rVV10 gives anatase hafnium oxide [I4$_1$/amd] a compression modulus of 183 GPa. As measured, HfO2 (PbCl2 type, Pnma) has a bulk modulus of 340 GPa.
PW91 predicts that TiSiC2 [P63mc] (-4.5% uniaxial strain along [1-100], other dimensions held) has a conduction-band effective mass of 0.37 m_0.
PBE gives CuPtNiGa [F-43m] an electronic DOS in a window of about ±0.2 eV centered on the Fermi energy of 0.544 states/eV per atom and a mean Fermi velocity ⟨v$_F$⟩ of 5.315 10⁵ m/s.
PBEsol gives W2MoSi6 [Fmmm] a mean atomic volume of 13.4 Å³ per atom.
HSE06@PBE predicts that SrMgS$_2$ [R$\bar{3}$m] (+2% uniaxial strain along [11-20]) has a calculated VBM–CBM gap of 3.70 eV.
rVV10 predicts that zirconium diselenide (ZrSe$_2$) [I4$_1$/amd] has a mean atomic volume of 27.0 Å³ per atom.
PBE gives Sc$_3$Tl [Pm$\bar{3}$m] a compression modulus of 60 GPa.
r2SCAN gives Li$_2$FeTe$_2$ [P$\bar{4}$m2] (spins alternating (110) planes) a magnetic moment of 0.00 μB per atom.